Calculated properties

When VAs2O5 (#15) is calculated with r2SCAN+U, the largest atomic moment is 0.69 μB, the magnetisation is 0.00 T and the lead of parallel spins over the best other order is -16 meV per magnetic atom.

When potassium mercury bismuth telluride (K12Hg2BiTe5) (#160) is calculated with DD-r2SCANH with spin-orbit coupling, the excess of the least direct gap over the band gap by DD-r2SCANH is 0.00 eV.

We ran a search for other structures (r2SCAN+U+rVV10, from learned potentials' guesses) on Cu(NO3)2 (Pmn21) and found that its height above the crystal of the lowest other structure that a search finds is -2 meV per atom.

When cesium indium oxide (Cs3InO3) (#64) is calculated with hybrid DFT (HSE06), the magnetic moment is 0.00 μB per atom.